HSE06 at r²SCAN's lattice gives an O substitutional on N (O$_{N}$) in GaN (gallium nitride) (trigonal C_3v center, charge q = +1) an average distance between the defect O atom and 4 neighboring Ga atoms of 2.032 angstrom.